First-principles data

When Mg2Ir3PtSi4 [P-4m2] is calculated with DFT (r2SCAN), the bulk modulus K is 178 GPa. When Y4CTe2 [C2/m] is calculated with r2SCAN+rVV10, the bulk modulus K is 68 GPa. When CoO2 [C2/m] is calculated with r2SCAN+U+rVV10, the bulk modulus K is 80 GPa. We ran r2SCAN+rVV10 on Ba2NBr [R-3m] and found that its bulk modulus K is 45 GPa. We ran r2SCAN+rVV10 on NbTe3 [Cmcm] and found that its bulk modulus K is 43 GPa. When SrLaMnTiO6 [P1] is calculated with r2SCAN+U, the bulk modulus K is 163 GPa. When CoIrGa2 [P4/mmm] is calculated with DFT (r2SCAN), the bulk modulus K is 212 GPa. We ran DFT (r2SCAN) on Ca3In4Ge2 [P-62m] and found that its bulk modulus K is 48 GPa. We ran DFT (r2SCAN) on ErNiIn [P-62m] and found that its bulk modulus K is 98 GPa. When cubic sodium selenoantimonate is calculated with r2SCAN+rVV10, the bulk modulus K is 24 GPa. When ZrNiSi [Pnma] is calculated with DFT (r2SCAN), the bulk modulus K is 173 GPa. When LaPtAl [P-62m] is calculated with DFT (r2SCAN), the bulk modulus K is 95 GPa.